Calculated properties

formula; space group; theory; density of states within about 0.2 eV of the Fermi level [states/eV per atom]
tungsten silicide W7Si; Fmmm; r2SCAN meta-GGA; 0.428